Simulation summary

Compound & Symmetry & Functional & Remark & Enthalpy of mixing ΔH_mix from the P-43m end members Li3NbS4 and Ag3NbS4 [meV/atom] \\
\hline
Li2AgNbS4 & P-42m, No. 111 & GGA-PBE & doubtful: the cell and its end members may not have kept one structure & -9.522 \\